Simulation summary

Compound, Space group, Theory, Result, measured
Sc6FeGa2, P-62m, DFT (r2SCAN), modulus of rigidity (G) 42.4 GPa; Young's modulus E 107 GPa; Poisson's coefficient ν 0.26; volumetric mass density 4.16 g/cm³; hydrostatic bulk modulus 73.1 GPa; AU 0.47, -
V4Mo5Cr, P4/mmm, DFT (r2SCAN), density of states at the Fermi energy 0.55 per eV per atom, -
Ba3DyInS6, R-3c, r2SCAN+rVV10, m*_DOS (electrons) 0.69 mₑ; effective density of states in the conduction band at 300 K 1.5e+19 cm^-3; splitting between the lowest and second-lowest conduction bands 0.21 eV; hole mass 1.7 mₑ; hole DOS mass mdh 4.7 mₑ; hole effective density of states (Nv) at 300 K 2.5e+20 cm^-3, -
Zr3CBi, Cmmm, DFT (r2SCAN), volume per atom 20.1 Å³/atom, -
ZrPdIn2, Cmcm, DFT (r2SCAN), average Bader charge of Zr 1.42 e; average Bader charge of Pd -1.18 e; average Bader charge of In -0.12 e, -
Rb3Y2InO6, C2/m, hybrid DFT (HSE06), theoretical energy gap 4.56 eV, -
Y2MgS4, Pnma, hybrid DFT (HSE06), theoretical energy gap 3.51 eV, Y2MgS4 (monoclinic): band gap 2.38 eV
ThIn, Pbcm, DFT (r2SCAN), electron occupation of the 5p subshell per indium atom 2.0; band center ε_5p − EF of occupied In states -1.77 eV, -
Tl2ZrI2Cl4, C2/m, r2SCAN+rVV10, minimum zirconium–chlorine bond distance d_min 2.46 angstrom; minimum zirconium–iodine bond distance d_min 2.89 angstrom; minimum thallium–chlorine bond distance d_min 3.33 angstrom, -
CmH2Br, R-3m, r2SCAN+rVV10, hole effective mass mh* in the (001) plane 0.39 mₑ, -
CeNiGa, P-62m, DFT (r2SCAN), electron occupation of the 5d subshell per cerium atom 2.6; band center ε_5d − EF of occupied Ce states -2.46 eV; electron occupation of the 4f subshell per cerium atom 1.1; band center ε_4f − EF of occupied Ce states -0.88 eV; electron occupation of the 3d subshell per nickel atom 8.8; band center ε_3d − EF of occupied Ni states -2.23 eV, -
RbCu2TaSe4, Ama2, r2SCAN+rVV10, elastic stiffness C44 14.8 GPa; elastic stiffness C55 12.1 GPa; elastic stiffness C66 4.2 GPa, -